DFT results

We ran WC on the (001) triclinic Pd7Cu4In surface (space group #2) (6.6 Å thick film) (remark: doubtful) and found that its DOS within ~0.2 eV of EF is 0.669 states/eV per atom.

We ran PET-OMAD-S (machine-learned potential) on tetragonal Mg2CdZn2Te5 (space group #119) and found that its G_Hill is 15.60 GPa, its modulus of elasticity (Hill average) is 41.43 GPa, its elastic stiffness c11 is 64.77 GPa, its elastic stiffness c12 is 20.71 GPa, its elastic stiffness c13 is 33.71 GPa and its elastic stiffness c33 is 55.03 GPa.